According to PBEsol, Se at the Sb position (next to 1 Ga and 3 In) in In2Ga6As5Sb3 (P3m1) (1 of 9 replaced) has a substitution energy of -0.81 eV.

According to MACE-MPA-0 (machine-learned potential), vanadium at the Pb position in rock-salt PbTe (1 of 16 replaced) has a substitution energy of 1.12 eV.

At the PET-OMat-S (machine-learned potential) level, Cu at the Mg position in MgZnS2 (P-4m2) (1 of 8 replaced) shows a substitution energy of 2.76 eV.

At the HSE06 level, Sc at the Ti position in TiCu2Al4 (R3m) (1 of 4 replaced) shows a substitution energy of 0.55 eV.

At the r2SCAN level, Er at the vanadium position in gurimite (Ba3V2O8) (1 of 8 replaced) (remark: doubtful: it includes the strain energy of another functional's geometry) shows a substitution energy of 4.60 eV.

At the HSE06 level, Bi at the Cd position in Ba2CdSe3 (Pnma) (1 of 8 replaced) (remark: doubtful: it includes the strain energy of another functional's geometry) shows a substitution energy of 2.72 eV.

At the vdW-DF level, Bi at the P position in chalcopyrite CdGeP2 (1 of 16 replaced) (remark: doubtful: it includes the strain energy of another functional's geometry) shows a substitution energy of 1.07 eV.

At the PBEsol level, Ga at the Ge position (site 3 of 7) in Ge7C (Pm) (1 of 28 replaced) shows a substitution energy of -0.06 eV.

At the r2SCAN+rVV10 level, Fe substituting for Cu in a sheet of Cu2CrS4 (1 in 8) (remark: doubtful) shows a substitution energy of -0.84 eV.

According to HSE06, Ge substituting for Cu (site 3 of 3) in eta2-AlCu (C2/m) (1 in 15) has a substitution energy of 1.88 eV.

At the r2SCAN+SOC level, Al substituting for As in Ta5As2P3 (P-6m2) (1 in 6) (remark: doubtful: it includes the strain energy of another functional's geometry) shows a substitution energy of 2.87 eV.

At the r2SCAN level, C at the P position in YCo2P2 (P-3m1) (1 of 12 replaced) shows a substitution energy of 2.54 eV.

According to LDA, Hg at the Zn position in Au7Zn (Fm-3m) (1 of 4 replaced) (remark: doubtful: it includes the strain energy of another functional's geometry) has a substitution energy of 0.45 eV.

According to HSE06, In at the Al position (site 1 of 6) in Al2AsSb (Pm) (1 of 12 replaced) (remark: doubtful: it includes the strain energy of another functional's geometry) has a substitution energy of 0.49 eV.

According to r2SCAN, Ni substituting for Ru (8-fold site) in NbRu2RhAl2 (P4mm) (1 in 8) has a substitution energy of 0.24 eV.

At the r2SCAN+D4 level, As substituting for S (site 7 of 7) in MgZn6S7 (R3m) (1 in 21) shows a substitution energy of 3.69 eV.

At the rVV10 level, Cu at the Sn position in Pb3SnS4 (Pm) (1 of 4 replaced) shows a substitution energy of 1.30 eV.

According to MACE-MPA-0 (machine-learned potential), Zr at the Sc position (16-fold site) in Sc3Pt7Si4 (P-1) (1 of 6 replaced) has a substitution energy of 0.20 eV.

At the HSE06 level, Ru at the Co position (site 2 of 2) in Hf3Zr3Co4Si6 (Amm2) (1 of 12 replaced) (remark: doubtful: it includes the strain energy of another functional's geometry) shows a substitution energy of -0.89 eV.

At the r2SCAN level, Sb at the Ge position in Mg3ZnGe2O8 (R-3m) (1 of 4 replaced) shows a substitution energy of 2.65 eV.

According to PBEsol, Zr at the Hf position (site 2 of 2) in Hf2AsP (R3m) (1 of 26 replaced) has a substitution energy of -0.34 eV.

At the LDA level, S at the Br position (3-fold site) in NaIBr3 (P-1) (1 of 18 replaced) (remark: doubtful: it includes the strain energy of another functional's geometry) shows a substitution energy of 1.63 eV.

At the HSE06 level, Cl at the F position (2-fold site) in CaAg5F8 (I-4) (1 of 16 replaced) shows a substitution energy of 0.92 eV.

According to rMS-RPBEl, Cd at the Zn position in Zn2Al7 (P-31m) (1 of 6 replaced) (remark: doubtful: it includes the strain energy of another functional's geometry) has a substitution energy of 0.37 eV.